{"compound": "trigonal ErAl₂Ge₂", "space_group": "P3̄m1", "method": "r2SCAN", "plasma energy [eV]": 5.0, "root mean square Fermi speed [×10⁶ m/s]": 0.84, "coupling weighted logarithmic mean phonon energy [meV]": 15, "coupling weighted root mean square phonon energy [meV]": 21, "lambda times mean square phonon energy [meV²]": 140, "phonon energy below which half of lambda lies [meV]": 14}
{"compound": "monoclinic AuIn₅Te₈", "space_group": "C2", "method": "r2SCAN+rVV10 and r2SCAN", "largest longitudinal e [C/m²]": 0.20, "largest longitudinal d [pC/N]": 4.8, "largest shear d [pC/N]": 8.9, "size of hydrostatic d [pC/N]": 0.3, "largest longitudinal g [mV m/N]": 39.1, "largest thickness coupling k2 [%]": 0.6}